{"formula": "amorphous InGaZnO4", "case": "reaction Zn-O + H2 → Zn-H + H-O of one molecule with one Zn-O bond, at one 1.99 Å bond picked for a low product, with the attacked Zn bonded to 4 O, and the leaving O to 1 Ga, 1 Zn and 1 In at angles of 100° and 116° to the bond", "xc": "r²SCAN+rVV10", "remark": "barely checked against measurements; a learned potential made the glass; other bonds change too; probably about 0.2 eV too low, to judge by coupled cluster on molecules; the search is unsure in glasses with a metal; reducing the cations instead may be far more favourable", "activation barrier (from the molecule's lowest state beside the bond) [eV]": 0.45}
{"formula": "otherwise H-covered Ge(001) with a (2×1) reconstruction", "case": "reaction H* + Br* → HBr(g) (recombinative desorption) at neighbouring atoms of two dimers in one row (Ge-H and Sn-Br), 2.56 nm² surface cell", "xc": "r²SCAN+rVV10", "remark": "this method missed its lab check on barriers; no saddle was found", "activation barrier [eV]": 2.36, "overall barrier (largest rise from any state to a later one, desorption included) [eV]": 2.36}
{"formula": "clean Ge(001)-2×1", "case": "reaction SiH2Cl2(g) → SiHCl2* + H* (dissociative adsorption; SiHCl2 goes to the B atom and H to the Ge atom) at the two atoms of one dimer (bare Ge and bare B), 2.56 nm² cell", "xc": "rev-vdW-DF2//r²SCAN+rVV10", "remark": "r2SCAN+rVV10 missed its lab check on barriers; a higher saddle may lie on the way; one fragment hasn't reached its own site; the saddle covers only a later part of the step", "activation barrier (from the start of the path) [eV]": 0.36, "transition-state energy (relative to the separated reactants) [eV]": -0.36}
{"formula": "dimerized Si(100)-(2×1) with one terminal Si-Cl bond per dimer atom", "case": "etch step Cl2(g) → Cl (held as an anion, near the surface but with no covalent bond to it) + Cl (on the site's own Si and its neighbour Si), with the surface's Si-Si (the named bond) parted (the first reaction of Cl2 near the Si-Si dimer bond of (*Si)2(*SiCl)SiCl; biaxially strained by -2%), 1.14 nm² surface cell", "xc": "HSE06-D3(BJ)//r²SCAN+rVV10", "remark": "r2SCAN+rVV10 missed its lab check on barriers; another bond may react more easily", "activation barrier (from the adsorbed state) [eV]": 0.89, "transition-state energy (relative to the separated reactants) [eV]": 0.71, "reverse barrier [eV]": 0.55, "overall barrier (largest rise from any state to a later one) [eV]": 0.89}
{"formula": "bare WZ ZnO (10-10) surface", "case": "etch step SF4(g) → F (on 2 Zn) + SF3 (on 1 O) (SF4 breaking its S-F bond), 1.34 nm² surface cell", "xc": "rev-vdW-DF2//r²SCAN+rVV10", "remark": "not checked against measurements; a barrierless path may exist; the path starts from an adduct; the saddle covers only a later part of the step", "activation barrier (from the adsorbed state) [eV]": 0.10, "transition-state energy (relative to the separated reactants) [eV]": -1.22}
{"formula": "SnO2 with an amorphous structure", "case": "reaction Sn-O + CH3OH → Sn-OCH3 + H-O of one molecule with one Sn-O bond, local geometry of one site picked for a low-energy final state: 2.09 Å bond from the attacked Sn (6 O ligands) to the leaving O (bound to 3 Sn, angles to the bond 106° and 124°)", "xc": "r²SCAN+rVV10", "remark": "barely checked against measurements; a learned potential made the glass; other bonds change too; probably about 0.2 eV too low, to judge by coupled cluster on molecules; the search is unsure in glasses with a metal; includes the molecule's move from another atom, where it may react more easily; a higher saddle may lie on the way", "activation barrier (from the molecule's lowest state beside the bond) [eV]": 1.13}
{"formula": "clean Ge(111) 2×2 surface with Ge adatoms", "case": "reaction SiH2I2(g) → SiH2I* + I* (dissociative adsorption; SiH2I goes to the Ge rest atom and I to the Ge adatom) at an adatom and the nearest rest atom (bare Ge and bare Ge), 1.66 nm² surface cell", "xc": "r²SCAN+rVV10", "remark": "this method missed its lab check on barriers", "activation barrier (from the adsorbed state) [eV]": 0.18, "transition-state energy (relative to the separated reactants) [eV]": -0.37, "reverse barrier [eV]": 1.25, "overall barrier (largest rise from any state to a later one) [eV]": 0.18}
{"formula": "α-cristobalite SiO2(101) at a hydroxyl coverage of 4.9 nm⁻² (one OH per silanol Si)", "case": "reaction O-SiH2(NEt2)* + NH3 → O-SiH(NH2)(NEt2)* + H2 (co-reactant's ligand exchange; following O-H* + SiH2(NEt2)2 → O-SiH2(NEt2)* + HNEt2; the grafted Si is bonded to one O of the surface), 1.63 nm² supercell", "xc": "HSE06-D3(BJ)//r²SCAN+rVV10", "remark": "r2SCAN+rVV10 missed its lab check on barriers; a higher saddle may lie on the way", "activation barrier (from the adsorbed state) [eV]": 1.42, "transition-state energy (relative to the separated reactants) [eV]": 0.72, "reverse barrier (from the adsorbed products) [eV]": 1.43}
{"formula": "bare Ag(111) surface", "case": "etch step CF4(g) → CF3 (on 1 Ag) + F (on 3 Ag) (CF4 breaking its C-F bond), 1.15 nm² surface cell", "xc": "rev-vdW-DF2//r²SCAN+rVV10", "remark": "not checked against measurements", "activation barrier (from the adsorbed state) [eV]": 1.95, "transition-state energy (relative to the separated reactants) [eV]": 1.83, "reverse barrier [eV]": 1.10, "overall barrier (largest rise from any state to a later one) [eV]": 1.95}
{"formula": "β-Si3N4(0001) facet functionalized with F at 6.0/nm² and NH at 6.0/nm²", "case": "ligand transfer F* + SiCl(CH3)3 → Cl* + SiF(CH3)3, which hands Cl to a top Si atom (originally bonded to 3 N and 1 F), 1.50 nm² surface cell", "xc": "HSE06-D3(BJ)//r²SCAN+rVV10", "remark": "r2SCAN+rVV10 missed its lab check on barriers", "activation barrier (from the adsorbed state) [eV]": 2.46, "transition-state energy (relative to the separated reactants) [eV]": 1.94, "reverse barrier (from the adsorbed products) [eV]": 2.36, "overall barrier (largest rise from any state to a later one, desorption included) [eV]": 2.46}
{"formula": "otherwise clean (110)-oriented GaAs surface", "case": "reaction CH3* + H* → CH4(g) (recombinative desorption) at two bonded surface atoms (Ga-CH3 and Sb-H), 1.35 nm² surface cell", "xc": "RPBE//r²SCAN+rVV10", "remark": "r2SCAN+rVV10 missed its lab check on barriers", "activation barrier [eV]": 1.17, "reverse barrier (from the adsorbed products) [eV]": 2.02}
{"formula": "(0001) facet of LaF3", "case": "ligand transfer F* + NbCl5 → Cl* + NbFCl4, which hands Cl to a top La atom (originally bonded to 9 F), 1.33 nm² surface cell", "xc": "ωB97M-V//r²SCAN+rVV10", "remark": "r2SCAN+rVV10 missed its lab check on barriers; a higher saddle may lie on the way; a lower path may exist", "activation barrier (from the adsorbed state) [eV]": 0.85, "transition-state energy (relative to the separated reactants) [eV]": -1.00, "reverse barrier (from the adsorbed products) [eV]": 0.21}
{"formula": "Nb(110) with its terrace covered by 0.8 F per nm²", "case": "etch step *NbF3 + *F → NbF4(g) (the Nb is an adatom, and takes F from the terrace), 1.23 nm² surface cell", "xc": "rev-vdW-DF2//r²SCAN+rVV10", "remark": "not checked against measurements; a higher saddle may lie on the way", "activation barrier [eV]": 0.29, "reverse barrier (from the adsorbed products) [eV]": 0.40}
{"formula": "monoclinic HfO2(-111) with hydroxyl coverages of 2.3 OH/nm² (terminal) and 2.3 OH/nm² (bridging)", "case": "reaction O-H* + Sb(NMe2)3 → O-Sb(NMe2)2* + HNMe2 (first ligand exchange), 1.31 nm² surface cell", "xc": "RPBE//r²SCAN+rVV10", "remark": "r2SCAN+rVV10 missed its lab check on barriers; the barrier may be largely the molecule's release from another site", "activation barrier (from the adsorbed state) [eV]": 0.17, "transition-state energy (relative to the separated reactants) [eV]": 0.61, "reverse barrier (from the adsorbed products) [eV]": 0.43, "overall barrier (largest rise from any state to a later one, desorption included) [eV]": 0.61}
{"formula": "α-AlF3(01-12) with one extra AlF3 formula unit", "case": "ligand transfer F* + Ga(NMe2)3 → NMe2* + GaF(NMe2)2, which hands NMe2 to the added Al atom (originally bonded to 5 F), 1.92 nm² surface cell", "xc": "HSE06-D3(BJ)//r²SCAN+rVV10", "remark": "r2SCAN+rVV10 missed its lab check on barriers; a higher saddle may lie on the way; the saddle may be that of another motion", "activation barrier (from the adsorbed state) [eV]": 1.51, "transition-state energy (relative to the separated reactants) [eV]": -0.60, "reverse barrier (from the adsorbed products) [eV]": 1.55}
{"formula": "otherwise H-covered 4H-SiC(000-1) with bilayer steps", "case": "reaction SiH2Cl* + H* → SiH2* + HCl(g) (elimination from an adsorbed fragment; the group's Cl leaves with the other site's H, and its Si atom bonds to that site) at an atom of a step's edge and a top atom bonded to it (Si-SiH2Cl and C-H), 2.62 nm² cell", "xc": "ωB97M-V//r²SCAN+rVV10", "remark": "not checked against measurements", "activation barrier [eV]": 3.01, "reverse barrier (from the adsorbed products) [eV]": 0.20, "overall barrier (largest rise from any state to a later one, desorption included) [eV]": 3.08}